At the PBE0-D3(BJ) level, the gas-phase reaction SiH2(SMe2) → SiH2 + Me2S shows an initial-state Si-S bond length for the ligand that is lost of 2.297 angstrom, a sum of Wiberg-Mayer bond orders to the leaving ligand of 0.73, a relaxed force constant (1/compliance constant) of the scissile bond of 102 N/m, a Σq_Bader over the atoms of the leaving ligand, reactant state of 0.01 e and a ΔE_elec for dissociation into unrelaxed fragments of 143 kJ/mol.

According to PBE0-D3(BJ), the gas-phase reaction Si(NMe2)3(StBu) → Si(NMe2)3 + StBu has an initial-state Si-S bond length for the ligand that is lost of 2.150 angstrom, a sum of Wiberg-Mayer bond orders to the leaving ligand of 0.89, a relaxed force constant (1/compliance constant) of the scissile bond of 211 N/m, a Σq_Bader over the atoms of the leaving ligand, reactant state of -0.71 e and a ΔE_elec for dissociation into unrelaxed fragments of 389 kJ/mol.